{"formula": "dimerized Si(100) (2×1) fully covered by OH/H pairs, one per dimer, with the OH groups in line along one side of the row", "case": "C atom (in a molecule with no bond to the surface; bonded to 2 O and C) of intact adsorbed EtCOOH, areal coverage of 0.85 per square nanometer", "xc": "r²SCAN on r²SCAN+rVV10 geometries", "remark": "the surface is metastable, as it has a lower form; at best metastable, as a reacted form is lower; less sure, as electrons probably drifted into a level that the hole pulls down", "Bader charge on C in the core-hole state, including the charge of the hole [e]": 0.47, "adsorbate Bader electron gain in the core-hole state (overstates charge transfer)": 0.17}
{"formula": "reaction AlH(Me-amd)* → Al(Me-amd)* + H* on Al/Cu-terminated η2-CuAl(001) (axes b < c < a)", "case": "Me-amd: N,N'-dimethylacetamidinate", "xc": "rev-vdW-DF2", "remark": "this method missed its lab check; the barrier may be too low, as DFT didn't follow the whole path", "Ea from the adsorbed reactant [eV]": 1.37}
{"formula": "cubic La2O3", "sg": "Ia-3", "case": "Pt on La's site, on the 24d site with 6 O neighbours at a mean 2.45 Å", "xc": "r2SCAN", "remark": "the spin is unsure", "no. of unpaired e⁻ (charge +4)": 3, "no. of unpaired e⁻ (charge +3)": 2, "no. of unpaired e⁻ (charge +2)": 1, "no. of unpaired e⁻ (charge +1)": 0.0, "no. of unpaired e⁻ (charge 0)": 1, "no. of unpaired e⁻ (charge -1)": 0.0}
{"formula": "the gas-phase ligand exchange SiH(N(CH3)2)3 + BH3 → SiH2(N(CH3)2)2 + BH2N(CH3)2", "xc": "PW6B95-D3(BJ)//ωB97X-D3(BJ)", "remark": "not checked against measurements", "ΔH_rxn at 298 K [kJ mol⁻¹]": -103.3}
{"formula": "amorphous indium gallium zinc oxide with an atomic ratio of In:Ga:Zn = 2:3:1", "case": "O atom (bonded to 2 Ga and 1 Zn; 3.74 Å from the defect) at an O vacancy holding two H (charge +2; as one H on metal and a hydroxyl; the missing O was bonded to 1 In, 2 Ga and 1 Zn; nearest metals Ga at 1.8 Å, Ga at 2.3 Å, In at 2.4 Å, Zn at 2.8 Å and Ga at 3.4 Å)", "xc": "r2SCAN", "remark": "such values missed their lab check; a learned potential made the glass", "nuclear quadrupole coupling constant C_Q of ¹⁷O [MHz]": 4.50, "EFG asymmetry parameter η": 0.43}
{"formula": "a-Al2O3-coated a-In3GaZn2O8", "case": "O atom (bonded to 1 Zn at 1.95 Å and 2 In at 2.05 to 2.19 Å; 2.8 Å from the defect's centre; 6.5 Å into the amorphous In3GaZn2O8 from the other interface) at Al on In's site with added H (charge +1; 6.9 Å into the amorphous In3GaZn2O8 from the interface) in a stack", "xc": "r²SCAN ΔSCF on HSE06 geometries", "remark": "atoms' shifts narrowly missed their lab check; one small model of the interface", "core-level shift (CLS) of O 1s from its mean binding energy inside the pristine (defect-free) amorphous In3GaZn2O8 [eV]": 0.18}
{"formula": "fluorine loss from adsorbed SiH2F (SiH2F* → SiH2* + F*) on the Ni/Si-terminated NiSi(010) slab with bulk axes b < a < c", "xc": "rev-vdW-DF2", "F–Si distance in the transition state, breaking bond [Å]": 1.98, "ν‡ (magnitude of the imaginary frequency, fixed slab) [cm^-1]": 83, "net charge on the adsorbate at the saddle point (Bader partitioning) [e]": -0.50, "zero-point energy contribution to the forward activation barrier [eV]": 0.02}
{"formula": "the gas-phase abstraction Sc(Me-amd)Cp2 + CH3 → Sc(CH3NC(CH3)NCH2)Cp2 + CH4", "case": "Me-amd: N,N'-dimethylacetamidinate", "xc": "ωB97M-V//ωB97X-D3(BJ)", "remark": "this method missed its lab check on activation energies", "298 K activation enthalpy for the doublet channel measured from the separated-reactant asymptote [kJ mol⁻¹]": 29.1}
{"formula": "monoclinic hafnia", "case": "Ta–Si defect pair (Ta_Hf–Si_Hf), charge 0, spin 1/2, about C1 symmetry, nucleus: O with 3 Hf at 2.06 to 2.14 Å, 2.72 Å from the atom with the most spin", "xc": "HSE06", "PAW-sphere p spin population of the atom [electrons]": 0.014}
{"formula": "Si dangling bond backed by two Si and one Ge near the SiO2/Si0.75Ge0.25(110) interface, with the Si0.75Ge0.25 strained to Si", "case": "0.8 Å into the Si0.75Ge0.25 from interface 2, total charge 0, reaction: Si-H → bare Si + H in a nearby bond", "xc": "HSE06 + transition-state theory with a kT/h prefactor", "remark": "one path at one site in one model; more than one step, with one saddle converged; this method missed its lab check", "decadic logarithm of the forward rate constant in 1/s, corrected for zero-point energy, at 125 °C": -20.5, "decadic logarithm of the forward rate constant in 1/s, corrected for zero-point energy, at 400 °C": -6.6}
{"formula": "amorphous Ga-Zn oxide (Ga:Zn = 1:2)", "case": "Ga atom (bonded to 4 O at 1.82 to 1.95 Å), defect-free, quenched sample 6", "xc": "r²SCAN with semicore states", "remark": "such values missed their lab check; a learned potential made the glass", "⁷¹Ga QCC (C_Q) [MHz]": 24.0}
{"formula": "bilayer of MoSiGeN4 (N-Si-N-Mo-N-Ge-N from the bottom) on WSi2N4 sliding from AbBcBbA BcCaCcB to AbBcBbA CaAbAaC stacking", "case": "stacking notation starts at the bottom, capitals mark anions, common in-plane lattice imposed on the layers", "xc": "optB86b-vdW", "remark": "not checked against measurements", "in-plane lattice constant [Å]": 2.930, "change in the potential step ΔV = V(vacuum above) − V(vacuum below) [mV]": -303.8, "reversible 2D polarisation P⊥ (half the absolute change in perpendicular dipole moment per unit area) [pC/m]": 1.345, "peak interlayer shear stress (out of AbBcBbA BcCaCcB stacking) [MPa]": 499}